DFT results

Ba$_{3}$Sr$_{2}$Ta$_{2}$Nb$_{2}$O$_{15}$ (space group P3m1) | r²SCAN (remark: doubtful: the cell and its end members may not have kept one structure) | formation energy referenced to the P$\bar{3}$m1 phases of Ba$_{5}$Ta$_{2}$Nb$_{2}$O$_{15}$ and Sr$_{5}$Ta$_{2}$Nb$_{2}$O$_{15}$: 10.06 meV/atom